GaAlBi₂ (P3m1) was studied in SevenNet-l3i5 (machine-learned potential), where its mean atomic volume equals 33.5 A^3/atom. A N atom occupying an O lattice site (NO) (next to 2 Ge and 1 Si) in GeSiO₄ (Cmmm) (under -1% of biaxial strain in the (001) plane ({001} on the underlying tetragonal axes), 6.25% N) was studied in PBE0@PBE (remark: doubtful), where its theoretical largest energy gap near the Fermi level equals 3.245 eV. Within rev-vdW-DF2, a Bi atom occupying a Te lattice site (BiTe) in frohbergite (FeTe₂) (1 in 16) is found to have a DOS within ~0.4 eV of EF of 0.447 states/eV per atom. A two-dimensional crystal of SnSb₂S₂Te₂ (under -0.5% of biaxial strain in its plane) was studied in PBE (remark: doubtful), where its E_vac − E_CBM equals 3.98 eV. Neutral interstitial O (Oᵢ) in Cu₂Zn (I4/mmm) (27-atom cell, from the pure elements) was studied in PBE+D3 (remark: doubtful: it includes the strain energy of another functional's geometry), where its E_f equals 0.37 eV. Within PBE, a Ti atom occupying a Zr lattice site (TiZr) in ZrAlB₄ (Pmmm) (under +1% of biaxial strain in the (001) plane ({10-10} on the underlying hexagonal axes), 1 in 4) is found to have a cell parameter a of 3.143 Å, a b of 3.458 Å, a c-axis length of 5.260 Å, an average nearest-neighbor distance at the 12-coordinate dopant site of 2.464 Å and a relative change in volume per atom of -0.750 %. Within PBEsol, a Bi₃SbSe₂Te₄(010) slab (Cm) (4.3 Å film) is found to have a surface formation energy of 0.29 J/m^2. A S atom occupying a N lattice site (SN) (next to 3 Mo and 3 Nb) in NbMo₃C₂N₂ (P3m1) (under +1.2% of biaxial strain in the (0001) plane, 1 in 8) was studied in LDA (remark: doubtful: it includes the strain energy of another functional's geometry), where its substitution energy E_sub equals 1.54 eV.